Crystal & System & Method & Remark & Result \\
\hline
gaseous Y(OH)2 & name: dihydroxoyttrium & ωB97M-V//ωB97X-D3(BJ) & - & cation energy change on optimisation from the neutral molecule's geometry -0.10 eV; energy change on structural relaxation of the anion after vertical electron attachment -0.02 eV \\
Σ9 (114)[1-10] symmetric tilt grain boundary in rock-salt MgO & - & DFT-r2SCAN & not checked against measurements & work of separation 2.30 J/m² \\
*CH$_2$CCCHCHCHCO → *CH$_2$CCCHCHCHC + *O over Rh(211) & - & optB88-vdW//rev-vdW-DF2 & not checked against measurements & reaction energy relative to isolated adsorbed species, without coadsorbate interactions -0.43 eV \\
gas-phase electron-impact dissociative ionization e + SnH$_2$Cl$_2$ → SnHCl$_2$⁺ + H + 2e & - & PBE0-D3(BJ)//ωB97X-D3(BJ) & not checked against measurements & thermochemical threshold at 0 K 11.14 eV \\
one Sc atom on free-standing monolayer 1H-WSe2 with two Se vacancies, one in each face and as close as they can be & - & rev-vdW-DF2 on r²SCAN+rVV10 geometries & not checked against measurements & trans-sheet penetration energy barrier measured from the as-landed position 2.89 eV \\
hydroxyl-covered monoclinic HfO$_2$(-111) with OH densities of 2.3 nm⁻² (terminal) and 2.3 nm⁻² (bridging) & Br atom (in Br2Hf; bonded to Hf, and to Hf of the surface; accepting an H bond from O) of the adsorbed product of the step O-H* + O-HfBr3* → (O)2HfBr2* + HBr (earlier: HfBr4 binds at O-H and loses Br as HBr), areal coverage of 0.76 per square nanometer & PBEsol ΔSCF on r²SCAN+rVV10 geometries & not checked against measurements; the product may have lower forms & E$_B$(Br 3d5/2) − E$_B$(Br 3d5/2, Br bonded to Hf in HfBr$_4$ gas) -2.40 eV \\
amorphous Al2O3 with 7.2 OH per nm² & reaction O-H* + Hf(NMe2)4 → O-Hf(NMe2)3* + HNMe2 (Hf(NMe2)4 = tetrakis(dimethylamido)hafnium) at a full inhibitor layer of bis(dimethylamino)dimethylsilane (bound by SiMe2(NMe2)2 + H* → SiC4H12N* + C2H7N; 1.8 per nm²), 1.11 nm² cell & rev-vdW-DF2//r²SCAN+rVV10 & not checked against measurements; one patch of a glass that a learned potential made; the slab has a lower form; the top may be a constrained point on the way into the layer & energy of the transition state with respect to the separated reactants 0.00 eV; activation energy from the adsorbed state 0.55 eV \\
SnNb$_2$C MAX phase & - & r²SCAN+SOC + Boltzmann transport & the same calculation in r2SCAN missed its lab check & a-axis phonon-limited resistivity at 673 K 36.6 μΩ-cm; electron-phonon resistivity at 673 K along [001] 82.7 μΩ-cm; phonon-limited electrical resistivity at 673 K, averaged over directions 45.0 μΩ-cm \\
aqueous conversion of [Ga(NH3)3(H2O)3]³⁺ (octahedral, singlet) to [Ga(NH3)3(H2O)2]³⁺ (trigonal bipyramidal, singlet) & balanced with H2O(l) & LC-ωPBE-D3(BJ)/SMD//B3LYP-D4 with no outer waters & not checked against measurements & Gibbs energy change under standard-state conditions at 25 °C 11.5 kJ mol⁻¹ \\
reaction 1/2 [RuF5]2(g) + 5/3 SiH3CH3(g) → Ru(s) + 5/3 SiF3CH3(g) + 5/2 H2(g) & - & ωB97M-V with measured sublimation enthalpies & this method missed its lab check & 298 K reaction enthalpy -11.98 eV \\
the aqueous conversion of [ZnCl3(H2O)]⁻ (tetrahedral, singlet) to [ZnCl3]⁻ (trigonal planar, singlet) & balanced by liquid water & LC-ωPBE-D3(BJ)/SMD//B3LYP-D4 with no outer waters & not checked against measurements & Gibbs energy change under standard-state conditions at 25 °C 15.3 kJ mol⁻¹ \\
H-covered AlN(0001) & reaction GaCl(g) → GaCl* (adsorption of a growth species), H on three top atoms in four, 1.00 nm² cell & r²SCAN+rVV10 & not checked against measurements; includes a rearrangement of the surface; other bonds change too & adsorbate binding energy E$_b$ (negative if bound) -2.62 eV \\